Rb3IrF7 [Cm] was studied in r2SCAN shifted to the HSE06 gap, where its n(0) equals 1.51, its optical permittivity ε_opt equals 2.29, its refractive index at 589 nm equals 1.54, its long-wavelength refractive-index anisotropy equals 0.031, its optical anisotropy Δn (589 nm) equals 0.045 and its optical absorption edge at 1 μm⁻¹ (direct transitions only) equals 2.29 eV.